## ZnO, Li dopant on a Zn site paired with a Mg dopant on a Zn site (Li_Zn–Mg_Zn), Q = 0, S = 1/2, point group ~Cs
DD-PBE0 on HSE06 geometries results
total spin-up minus spin-down population of the Li atoms: 0.00 electrons
total spin-up minus spin-down population of the Mg atoms: 0.00 electrons
total spin-up minus spin-down population of the O atoms: 0.96 electrons
total spin-up minus spin-down population of the Zn atoms: 0.04 electrons